Computed values

Within DFT-r2SCAN, Mo<sub>2</sub>Ti<sub>2</sub>C<sub>3</sub> [C2/m, monoclinic] is found to have a titanium 3d occupation number per atom of 2.8, a Ti 3d-band center vs. E<sub>F</sub> (occupied states) of -2.96 eV, a molybdenum 4d occupation number per atom of 5.0, a Mo 4d-band center vs. E<sub>F</sub> (occupied states) of -4.07 eV, a carbon 2p occupation number per atom of 3.2 and a C 2p-band center vs. E<sub>F</sub> (occupied states) of -4.74 eV.
CrMg<sub>30</sub>CuO<sub>32</sub> [P4/mmm, tetragonal] was studied in r2SCAN+U, where its copper 3d occupation number per atom equals 9.9, its centroid of the occupied Cu 3d PDOS (E<sub>VBM</sub> = 0) equals -0.87 eV, its chromium 3d occupation number per atom equals 4.2, its centroid of the occupied Cr 3d PDOS (E<sub>VBM</sub> = 0) equals -4.46 eV, its oxygen 2p occupation number per atom equals 5.5 and its centroid of the occupied O 2p PDOS (E<sub>VBM</sub> = 0) equals -5.31 eV.
Ti<sub>3</sub>MgEu<sub>4</sub>O<sub>12</sub> [P-1, triclinic] was studied in DFT-r2SCAN, where its oxygen 2p occupation number per atom equals 4.9 and its O 2p-band center vs. E<sub>F</sub> (occupied states) equals -4.22 eV.
CrBaSbO<sub>6</sub> [P312, trigonal] was studied in r2SCAN+U, where its antimony 5p occupation number per atom equals 1.0, its centroid of the occupied Sb 5p PDOS (E<sub>VBM</sub> = 0) equals -4.59 eV, its oxygen 2p occupation number per atom equals 5.0 and its centroid of the occupied O 2p PDOS (E<sub>VBM</sub> = 0) equals -2.50 eV.
Within DFT-r2SCAN, Zn<sub>12</sub>Au<sub>7</sub>Ca<sub>2</sub> [P-6, hexagonal] is found to have a gold 5d occupation number per atom of 9.8, an Au 5d-band center vs. E<sub>F</sub> (occupied states) of -5.09 eV, a zinc 3d occupation number per atom of 10 and a Zn 3d-band center vs. E<sub>F</sub> (occupied states) of -7.59 eV.
GaPu [Immm, orthorhombic] was studied in DFT-r2SCAN, where its plutonium 6d occupation number per atom equals 2.3, its Pu 6d-band center vs. E<sub>F</sub> (occupied states) equals -2.42 eV, its plutonium 5f occupation number per atom equals 5.4, its Pu 5f-band center vs. E<sub>F</sub> (occupied states) equals -1.08 eV, its gallium 4s occupation number per atom equals 0.9 and its Ga 4s-band center vs. E<sub>F</sub> (occupied states) equals -6.22 eV.
C<sub>10</sub>H<sub>10</sub>N<sub>4</sub>O<sub>8</sub>U [P-1, triclinic] was studied in r2SCAN+rVV10, where its oxygen 2p occupation number per atom equals 4.6, its centroid of the occupied O 2p PDOS (E<sub>VBM</sub> = 0) equals -2.96 eV, its nitrogen 2p occupation number per atom equals 3.5, its centroid of the occupied N 2p PDOS (E<sub>VBM</sub> = 0) equals -4.00 eV, its hydrogen 1s occupation number per atom equals 0.6 and its centroid of the occupied H 1s PDOS (E<sub>VBM</sub> = 0) equals -5.91 eV.
Within r2SCAN+rVV10, Ag<sub>2</sub>Ca<sub>5</sub>N<sub>2</sub> [C2/m, monoclinic] is found to have a silver 4d occupation number per atom of 9.9, an Ag 4d-band center vs. E<sub>F</sub> (occupied states) of -5.03 eV, a nitrogen 2p occupation number per atom of 4.9 and a N 2p-band center vs. E<sub>F</sub> (occupied states) of -1.72 eV.